According to r2SCAN, Sc4GeSe2 [Cmcm, orthorhombic] has an average Bader volume per Sc atom of 13.6 Å³, an average Bader volume per Ge atom of 35.5 Å³ and an average Bader volume per Se atom of 29.4 Å³.

At the r2SCAN+rVV10 level, Tl3Pb2NpS6 [C2/m, monoclinic] shows an average Bader volume per Tl atom of 30.0 Å³, an average Bader volume per Pb atom of 24.4 Å³, an average Bader volume per Np atom of 18.4 Å³ and an average Bader volume per S atom of 27.9 Å³.

According to r2SCAN, Ti4GeC2As [P-6m2, hexagonal] has an average Bader volume per Ti atom of 9.1 Å³, an average Bader volume per Ge atom of 22.3 Å³, an average Bader volume per C atom of 13.5 Å³ and an average Bader volume per As atom of 20.6 Å³.

According to r2SCAN, La3PdGa3Ge2 [P-62m] has an average Bader volume per La atom of 22.8 Å³, an average Bader volume per Pd atom of 22.1 Å³, an average Bader volume per Ga atom of 20.4 Å³ and an average Bader volume per Ge atom of 26.8 Å³.